crystal  space group  functional  result
monoclinic Cs4Tc6S13  C2/c  r2SCAN+rVV10  mean Bader charge (Cs) 0.82 e; mean Bader charge (Tc) 0.91 e; mean Bader charge (S) -0.67 e
orthorhombic LiBiOS  Pca21  r2SCAN shifted to the HSE06 gap with spin–orbit coupling  refractive index at 589 nm (along a) 5.01; refractive index at 589 nm (along b) 2.52; refractive index at 589 nm (along c) 4.96